Computed values

r2SCAN gives neutral Si_Sc in Sc2Pt4AlSi3 (space group No. 115) (40-atom cell) an average outward movement of the atoms coordinating the defect site of 0.009 Å and a maximum host-atom displacement Δr_max of 0.132 Å.
r2SCAN gives neutral Va_Ti (site 2 of 2) in Ti2VRuO6 (space group No. 146) (40-atom cell) an average outward movement of the atoms coordinating the defect site of 0.107 Å and a maximum host-atom displacement Δr_max of 0.238 Å.
r2SCAN predicts that neutral Y_Ni (site 3 of 4) in Y3PtNi8 (space group No. 8) (36-atom cell) has an average outward movement of the atoms coordinating the defect site of 0.130 Å and a maximum host-atom displacement Δr_max of 0.318 Å.
r2SCAN predicts that neutral Vac_Al (site 1 of 4) in WMoCuAl9 (space group No. 149) (36-atom cell) has an average outward movement of the atoms coordinating the defect site of -0.043 Å and a maximum host-atom displacement Δr_max of 0.302 Å.
r2SCAN predicts that neutral Mg_Cu (site 1 of 4) in Mg3YCu8 (space group No. 1) (36-atom cell) has an average outward movement of the atoms coordinating the defect site of 0.049 Å and a maximum host-atom displacement Δr_max of 0.105 Å.
r2SCAN gives neutral Vac_Cl (site 4 of 5) in Li4CuCl5 (space group No. 160) (40-atom cell) an average outward movement of the atoms coordinating the defect site of -0.090 Å and a maximum host-atom displacement Δr_max of 0.112 Å.
r2SCAN predicts that neutral In_Ga (site 1 of 3) in In3Ga3Al2As8 (space group No. 160) (64-atom cell) has an average outward movement of the atoms coordinating the defect site of 0.123 Å and a maximum host-atom displacement Δr_max of 0.167 Å.
PBEsol predicts that neutral Vac_Lu (11-fold site) in Lu4B3C4 (space group No. 10) (44-atom cell) has an average outward movement of the atoms coordinating the defect site of 0.069 Å and a maximum host-atom displacement Δr_max of 0.314 Å.
r2SCAN gives a neutral C vacancy (site 3 of 3) in Zr8C4O (space group P-4m2) (26-atom cell) an average outward movement of the atoms coordinating the defect site of 0.058 Å and a maximum host-atom displacement Δr_max of 0.125 Å.
r2SCAN gives a neutral Rh vacancy in Ba5RhAu2 (space group Pbam) (32-atom cell) an average outward movement of the atoms coordinating the defect site of 0.116 Å and a maximum host-atom displacement Δr_max of 0.134 Å.
HSE06 predicts that a neutral Hg-on-Zn antisite (site 2 of 6) in HgZn3S4 (space group R3m) (48-atom cell) has an average outward movement of the atoms coordinating the defect site of 0.161 Å and a maximum host-atom displacement Δr_max of 0.169 Å.
r2SCAN gives neutral Hf_Sc in ScHfPt6 (space group No. 123) (32-atom cell) an average outward movement of the atoms coordinating the defect site of -0.005 Å and a maximum host-atom displacement Δr_max of 0.013 Å.
r2SCAN+D3(BJ) gives a neutral I-on-Bi antisite in YBiO2I2 (space group P4mm) (24-atom cell) an average outward movement of the atoms coordinating the defect site of 0.226 Å and a maximum host-atom displacement Δr_max of 0.226 Å.
r2SCAN predicts that neutral Sb_Ag in Fr3K2AgSb2 (space group No. 166) (32-atom cell) has an average outward movement of the atoms coordinating the defect site of 0.299 Å and a maximum host-atom displacement Δr_max of 0.299 Å.
r2SCAN predicts that neutral Vac_Zn (5-fold site) in Ca2Zn3Ga4Sn (space group No. 115) (30-atom cell) has an average outward movement of the atoms coordinating the defect site of -0.184 Å and a maximum host-atom displacement Δr_max of 0.211 Å.
r2SCAN predicts that neutral Vac_Cd in CdFe2O4 (cadmium iron oxide) (space group No. 141) (28-atom cell) has an average outward movement of the atoms coordinating the defect site of 0.047 Å and a maximum host-atom displacement Δr_max of 0.067 Å.
r2SCAN gives neutral Vac_In (site 4 of 5) in ordered In0.625Ga0.375As (space group No. 6) (32-atom cell) an average outward movement of the atoms coordinating the defect site of -0.158 Å and a maximum host-atom displacement Δr_max of 0.297 Å.
r2SCAN gives neutral Vac_Pt (site 4 of 5) in WRhPt14 (space group No. 123) (32-atom cell) an average outward movement of the atoms coordinating the defect site of -0.077 Å and a maximum host-atom displacement Δr_max of 0.094 Å.
r2SCAN predicts that a neutral V vacancy (site 2 of 3) in V3W3N4 (space group P4mm) (40-atom cell) has an average outward movement of the atoms coordinating the defect site of 0.056 Å and a maximum host-atom displacement Δr_max of 0.105 Å.
r2SCAN predicts that a neutral As vacancy (next to 3 Rh and 6 Zr) in ZrRhAs (space group P31m) (27-atom cell) has an average outward movement of the atoms coordinating the defect site of -0.086 Å and a maximum host-atom displacement Δr_max of 0.226 Å.
r2SCAN gives neutral Vac_Nb in TiNbO4 (space group No. 51) (24-atom cell) an average outward movement of the atoms coordinating the defect site of 0.251 Å and a maximum host-atom displacement Δr_max of 0.522 Å.
r2SCAN predicts that a neutral Mo-on-Pt antisite in TiMo5PtAl (space group Pmm2) (32-atom cell) has an average outward movement of the atoms coordinating the defect site of -0.003 Å and a maximum host-atom displacement Δr_max of 0.049 Å.
r2SCAN predicts that neutral Ta_Hf in Hf2Ta3NbC6 (space group No. 2) (24-atom cell) has an average outward movement of the atoms coordinating the defect site of -0.032 Å and a maximum host-atom displacement Δr_max of 0.035 Å.
HSE06 predicts that a neutral Al vacancy (site 1 of 2) in MgAl4O7 (space group C2/c) (48-atom cell) has an average outward movement of the atoms coordinating the defect site of 0.169 Å and a maximum host-atom displacement Δr_max of 0.372 Å.
r2SCAN predicts that neutral Cd_P (next to 1 Ag, 3 Cd and 3 La) in LaAgCdP2 (space group No. 156) (30-atom cell) has an average outward movement of the atoms coordinating the defect site of 0.120 Å and a maximum host-atom displacement Δr_max of 0.260 Å.
r2SCAN predicts that neutral Vac_Ge in ordered Ge0.125Si0.875 (space group No. 121) (32-atom cell) has an average outward movement of the atoms coordinating the defect site of -0.014 Å and a maximum host-atom displacement Δr_max of 0.072 Å.
r2SCAN gives neutral Ga_Mg in MgLaCuGa (space group No. 216) (32-atom cell) an average outward movement of the atoms coordinating the defect site of 0.018 Å and a maximum host-atom displacement Δr_max of 0.059 Å.
PBEsol predicts that neutral Vac_Se (site 1 of 3) in SnGe4Se3Te2 (space group No. 8) (30-atom cell) has an average outward movement of the atoms coordinating the defect site of -0.137 Å and a maximum host-atom displacement Δr_max of 0.295 Å.
r2SCAN gives neutral Vac_Sn in TiMoSn (space group No. 139) (30-atom cell) an average outward movement of the atoms coordinating the defect site of -0.029 Å and a maximum host-atom displacement Δr_max of 0.263 Å.
r2SCAN predicts that neutral Vac_S (3-fold site) in Rb2CaZn2S4 (space group No. 12) (36-atom cell) has an average outward movement of the atoms coordinating the defect site of -0.214 Å and a maximum host-atom displacement Δr_max of 0.367 Å.
r2SCAN predicts that a neutral Al vacancy (site 1 of 2) in TaAl2 (space group Pnma) (24-atom cell) has an average outward movement of the atoms coordinating the defect site of -0.058 Å and a maximum host-atom displacement Δr_max of 0.254 Å.
r2SCAN gives a neutral Au-on-In antisite in SrAu4ZnIn (space group I-4m2) (28-atom cell) an average outward movement of the atoms coordinating the defect site of -0.013 Å and a maximum host-atom displacement Δr_max of 0.132 Å.